Simulation summary

HSE06 run on Ca3SiO5 (I4/mcm) finished: heat of formation = -3.09 eV/atom [observed: Ca3SiO5 (phase not stated): formation enthalpy -2929.2 kJ/mol (single crystal, 298 K)]
WC run on AuBi2CuO2Se2 (P-4m2, No. 115) (remark: doubtful: it includes the strain energy of another functional's geometry) finished: heat of formation = -0.60 eV/atom
vdW-DF-C09 run on Au5Ir3 (P4/mmm, No. 123) finished: heat of formation = 0.41 eV/atom
PBEsol run on Ag2CrFSe2 (Pmmn, No. 59), treated as non-magnetic finished: D(E) averaged from about 0.4 eV below to about 0.4 eV above E_F = 0.732 states/eV per atom, ΔE vs. ferromagnetic start = 883.3 meV per Cr atom
LDA run on PbTiGeO5 (C2/c), at 8 GPa finished: calculated VBM–CBM gap = 1.72 eV
r2SCAN run on AgF6Re (R-3, No. 148) finished: magnetization M = 0.25 μ_B/atom
HSE06+D3(BJ) run on zirconium triselenide (Cmcm, No. 63), lattice parameters set to TiSe3 values finished: calculated VBM–CBM gap = 0.00 eV [observed: unstrained ZrSe3 (ZrSe3 type, P21/m): optical gap 1.25 eV]
HSE06+D3(BJ) run on AsF5H2Te (P21, No. 4) (remark: doubtful: the cells may differ in a second way, such as a distortion that only some of them made, so their differences needn't come from the stated change) finished: calculated VBM–CBM gap = 4.19 eV